Crystal & Case & Method & Remark & Result \\
\hline
unpassivated hexagonal La$_2$O$_3$(0001) & etch step CHF3(g) → CHF2 (on 1 La and 1 O) + F (on 3 La), with the surface's La-O formed (CHF3 breaking its C-F bond), 1.20 nm² slab model & rev-vdW-DF2//r2SCAN+rVV10 & not checked against measurements & adsorption energy before reaction (negative if bound) -0.30 eV; reaction energy (from the separated reactants to the product) -1.79 eV \\
bare Si(001)-2×1 surface & reaction SiH2Br2(g) → SiH2Br* + Br* (dissociative adsorption; the two halves go to the two atoms of one dimer) at whichever two nearby dimer atoms give the lowest path (bare Si and bare Si), lateral cell area of 2.36 nm² & HSE06-D3(BJ)//r2SCAN+rVV10 & not checked against measurements & adsorption energy before reaction (negative if bound) -0.86 eV \\
unpassivated MgO(100) surface & ligand transfer O* + POCl3 → O-POCl2* + Cl*, which hands Cl to a top Mg atom (originally bonded to 5 O), A = 1.41 nm² per surface cell & rev-vdW-DF2//r2SCAN+rVV10 & not checked against measurements; a surface atom is also pulled from its site & adsorption energy before reaction (negative if bound) -1.04 eV \\
OH-terminated anatase TiO$_2$(001) with 4.7 terminal OH groups per nm² & reaction OH* + N2H4 → NHNH2* + H2O (surface group's replacement), lateral cell area of 1.28 nm² & r2SCAN+rVV10 & not checked against measurements & adsorption energy before reaction (negative if bound) -1.12 eV; reaction energy (from the separated reactants to the separated products) 0.32 eV; reaction energy (from the separated reactants to the separated products, at the best site found) -0.05 eV; reaction energy (from the separated reactants to the adsorbed products, before desorption) -0.40 eV; desorption energy of the gaseous product 0.72 eV \\
Ge(100)-(2×1), with one I on each dimer atom & etch step (*Ge)2(*GeI)GeI + HCl(g) → (*Ge)2GeICl + *GeHI (HCl breaking the Ge-Ge dimer bond), 1.28 nm² cell & r2SCAN+rVV10 & not checked against measurements & adsorption energy before reaction (negative if bound) -0.21 eV; reaction energy (from the separated reactants to the product) 1.04 eV \\
hydroxylated α-Al2O3(0001), with 15.3 bridging OH per nm² & reaction O-SiMe3* + WF6 → O-WF5* + SiMe3F (inhibitor's displacement; following O-H* + SiMe3(NMe2) → O-SiMe3* + HNMe2; the grafted Si is bonded to one O of the surface), 1.37 nm² cell & HSE06-D3(BJ)//r2SCAN+rVV10 & not checked against measurements & adsorption energy before reaction (negative if bound) -0.51 eV; reaction energy (from the separated reactants to the separated products, at the best site found) -1.11 eV \\
amorphous SiO$_2$ surface with a coverage of 4.1 OH/nm² & etch step (*O)3SiF + PF5(g) → (*O)2SiF2 + *OPF4 (PF5 breaking the Si-O back bond), fourfold-coordinated Si, initially 1.58 Å from F and 1.60/1.61/1.63 Å from its O neighbors, 1.60 Å bond dissociates, 1.45 nm² simulation cell & HSE06-D3(BJ)//r2SCAN+rVV10 with a ωB97M-V cluster correction & not checked against measurements; one patch of a glass that a learned potential made; one site of one small amorphous model; the reference surface relaxed to a lower form; the surface is metastable, as it has a lower form & adsorption energy before reaction (negative if bound) -0.45 eV; reaction energy (from the separated reactants to the product) 0.10 eV \\
hydroxylated m-HfO$_2$($\bar{1}$11) with 2.3 terminal and 2.3 bridging OH groups per nm² & reaction O-AlMeCl* + H2O → O-AlCl(OH)* + CH4 (co-reactant's ligand exchange; following O-H* + AlMe2Cl → O-AlMeCl* + CH4; the grafted Al is bonded to one O and one OH of the surface), lateral cell area of 1.31 nm² & r2SCAN+rVV10 & not checked against measurements & adsorption energy before reaction (negative if bound) -1.45 eV; reaction energy (from the separated reactants to the separated products) -1.44 eV; reaction energy (from the separated reactants to the separated products, at the best site found) -1.89 eV; reaction energy (from the separated reactants to the adsorbed products, before desorption) -1.75 eV; desorption energy of the gaseous product 0.31 eV \\
ZnF$_2$ (110) & ligand transfer F* + GeCl4 → Cl* + GeFCl3, which hands Cl to a top Zn atom (originally bonded to 5 F), A = 1.65 nm² per surface cell & rev-vdW-DF2//r2SCAN+rVV10 & not checked against measurements & adsorption energy before reaction (negative if bound) -0.64 eV; reaction energy (from the separated reactants to the separated products) 0.02 eV; reaction energy (from the separated reactants to the adsorbed products, before desorption) -0.32 eV; desorption energy of the gaseous product 0.34 eV; reaction energy (from the separated reactants to the separated products, in the surface's lowest form found) -0.17 eV \\
clean InAs(001)-β2(2×4) & reaction PH3(g) → PH2* + H* (dissociative adsorption) at the two atoms of one dimer (bare As and bare As), dimer in the top layer, surface cell of 2.96 nm² & rev-vdW-DF2//r2SCAN+rVV10 & not checked against measurements & adsorption energy before reaction (negative if bound) -0.50 eV; reaction energy (from the separated reactants to the product) 0.18 eV \\
bare GaAs(110) & etch step *AsH + HF(g) → F (on 1 Ga) + *AsH-H (HF splitting its H-F bond; once the site has reacted with 1 HF), 1.35 nm² cell & r2SCAN+rVV10 & not checked against measurements & adsorption energy before reaction (negative if bound) -0.97 eV; reaction energy (from the separated reactants to the product) -0.07 eV \\
bare GaN film surface, (10$\bar{1}$0) orientation & reaction MeOH → OMe* + H* (dissociative adsorption), lateral cell area of 0.99 nm² & rev-vdW-DF2//r2SCAN+rVV10 & not checked against measurements & adsorption energy before reaction (negative if bound) -1.05 eV; reaction energy (from the separated reactants to the product) -1.94 eV; reaction energy (from the separated reactants to the product, at the best site found) -2.19 eV \\
otherwise H-terminated diamond (110) surface & reaction H(g) + F* → HF(g) (abstraction by a radical) at a surface C atom, neighbouring C site occupied by H, cell area 1.07 nm² & ωB97M-V//r2SCAN+rVV10 with a CCSD(T) cluster correction & not checked against measurements & adsorption energy before reaction (negative if bound) 0.01 eV; reaction energy (from the separated reactants to the separated products) -1.11 eV; reaction energy (from the separated reactants to the adsorbed products, before desorption) -1.16 eV; desorption energy of the gaseous product 0.05 eV \\
NH$_2$/NH-terminated β-Si$_3$N$_4$(10$\bar{1}$0) (4.5 NH$_2$/nm², 4.5 NH/nm²) & etch step (*N)3SiF + HCl(g) → (*N)2SiClF + *NH (HCl breaking the Si-N back bond), 1.32 nm² slab model & HSE06-D3(BJ)//r2SCAN+rVV10 with a ωB97M-V cluster correction & not checked against measurements; a proton is already shared or passed in the adsorbed state & adsorption energy before reaction (negative if bound) -1.29 eV \\
fluorinated (111) surface of cubic bixbyite In$_2$O$_3$, 3.4 F atoms/nm² & ligand transfer F* + SiBr4 → Br* + SiFBr3, which hands Br to a top In atom (originally bonded to 3 O and 3 F), A = 1.78 nm² per surface cell & RPBE//r2SCAN+rVV10 & not checked against measurements; the reagent may bind far more strongly at the surface's O & adsorption energy before reaction (negative if bound) 0.57 eV \\
TiN(111) terminated by a full NH layer at the next N lattice sites & reaction N-H* + SiCl4 → N-SiCl3* + HCl (first ligand exchange), lateral cell area of 0.93 nm² & rev-vdW-DF2//r2SCAN+rVV10 & not checked against measurements & adsorption energy before reaction (negative if bound) -0.35 eV; reaction energy (from the separated reactants to the separated products) -0.53 eV; reaction energy (from the separated reactants to the separated products, at the best site found) -0.62 eV; reaction energy (from the separated reactants to the adsorbed products, before desorption) -0.82 eV; desorption energy of the gaseous product 0.29 eV \\
bare monoclinic ZrO2(-111) & reaction Ti(OiPr)4 → Ti(OiPr)3* + OiPr* (dissociative adsorption), 1.33 nm² cell & rev-vdW-DF2//r2SCAN+rVV10 & not checked against measurements & adsorption energy before reaction (negative if bound) -3.33 eV; reaction energy (from the separated reactants to the product) -3.20 eV; reaction energy (from the separated reactants to the product, at the best site found) -3.27 eV \\